Computed values

Mo2Se3Te (space group Pm), neutral Se-on-Te antisite, 24-atom cell by r2SCAN+D3(BJ) → DOS within ~0.4 eV of EF 0.258 states/eV per atom
tin selenide (Sn2Se3) (space group R-3m), v_Se^{0} (3-fold site), 35-atom simulation cell by DFT (LDA) → DOS within ~0.4 eV of EF 0.382 states/eV per atom
chromium manganese ruthenium arsenide (CrMnRuAs) (space group F-43m) by BEEF-vdW → DOS within ~0.2 eV of EF 1.648 states/eV per atom, mean Fermi speed 1.792 10⁵ m/s, spin polarisation near the Fermi level -5.12 %, maximum atom-resolved spin moment 3.242 μ_B
silver cadmium thallium sulfide (AgCd2TlS4) (space group I-42m) by DFT-PBEsol → C44 23.45 GPa, Voigt-Reuss-Hill Poisson ratio ν_VRH 0.378, longitudinal wave speed cL in a polycrystal 3.807 km s⁻¹, shear sound speed (polycrystalline) 1.686 km s⁻¹, Debye temperature (elastic) 194.2 K
potassium vanadium chloride (KVCl6) (space group F-43m), Va_Cl^{0}, 32-atom simulation cell by DFT-HSE06 (remark: doubtful) → theoretical maximum bandgap in the neighbourhood of the Fermi energy 1.221 eV
MoZn3 (space group Pm-3m) by DFT (LDA) → DOS within ~0.4 eV of EF 0.337 states/eV per atom
yttrium gold silicide (YAu2Si2) (space group I4/mmm), Sn_Si, site fraction 1/10 by DFT-PBEsol → DOS within ~0.4 eV of EF 0.245 states/eV per atom
CdHgO2 (space group Pmmn) by r2SCAN+D3(BJ) → spectral reflectance at 589 nm 26.49 %, refractive index n (λ = 589 nm) 2.858, imaginary part of the refractive index at 589 nm 0.817, refractive index n (λ = 193 nm) 1.796, imaginary part of the refractive index at 193 nm 1.077
Al5As3InP2Sb (space group Pmm2) by GFN1-xTB (tight binding) → highest zone-center phonon frequency of the computed cell 427.6 1/cm, mixing enthalpy with respect to Pmm2 In6P2As3Sb and Pmm2 Al6P2As3Sb -144.7 meV atom⁻¹
Al4GaPSb4 (space group Imm2), (100)-oriented surface, 4.3 Å slab by DFT-PBEsol → EA 3.8 eV
barium silver arsenide (BaAg4As2) (space group P4_2/mnm), (001)-oriented surface, 8.6 Å slab by DFT-PBEsol → WF 4.0 eV
niobium titanium oxide (NbTi3O8) (space group Cm), P_O (site 3 of 8), site fraction 1/24 by DFT-HSE06 (remark: doubtful: it includes the strain energy of another functional's geometry) → ΔE_sub 6.2 eV
Al6As3P2Sb (space group Pmm2), v_As^{0} (site 2 of 3), relative to the pure elements, supercell of 24 atoms by DFT-r2SCAN → energy of formation 4.3 eV
Ti2CuSn (space group P4/mmm), Pd substituting for Cu, 1 in 8 by DFT-HSE06 → ΔE_sub -1.0 eV
NbCoNiAl (space group F-43m), (110) surface, 10.4 Å film by DFT-PBEsol → DOS within ~0.2 eV of EF 0.924 states/eV per atom, spin polarisation near the Fermi level -5.97 %, maximum atom-resolved spin moment 0.513 μ_B
Ca2NF (space group Fd-3m), (001) surface, 7.4 Å film by DFT-HSE06 → EA 1.4 eV
Cu-Zn-Ga compound Cu5Zn2Ga (space group I4/mmm) by DFT-PBEsol → atomic volume 12 A^3/atom
La-Pt-Ni-In compound La3Pt2NiIn3 (space group P-62m), (10-10)-oriented surface, 13.1 Å slab by r2SCAN+rVV10 → DOS within ~0.2 eV of EF 0.780 states/eV per atom
Ni-Zn-Ga compound Ni9ZnGa2 (space group P4/mmm) by DFT-r2SCAN → DOS within ~0.4 eV of EF 0.727 states/eV per atom, spin polarisation near the Fermi level -52.65 %, maximum atom-resolved spin moment 0.499 μ_B
SrFeCoSi2 (space group I-4m2), (100) surface, 5.9 Å film by DFT-HSE06 (remark: doubtful: it includes the strain energy of another functional's geometry) → surface energy σ 0.8 J m-2
Fe-Sn compound Fe5Sn (space group C2/m), (100)-oriented surface, 14.3 Å slab by HSE12s → DOS within ~0.2 eV of EF 0.252 states/eV per atom, spin polarisation near the Fermi level 1.87 %, maximum atom-resolved spin moment 3.323 μ_B
MnPt5 (space group C2/m) by DFT-r2SCAN (remark: not the ground state) → mean nearest-neighbour (NN) distance of platinum for a coordination number of 12 2.778 Å
Sc4AsS3 (space group I4/mmm), (100) surface, 5.2 Å film by DFT-r2SCAN → WF 3.2 eV
Cl7KMo2O2 (space group C2/c), S_Cl (site 4 of 4), site fraction 1/14 by WC → net spin magnetisation per cell 3 μ_B, maximum atom-resolved spin moment 0.797 μ_B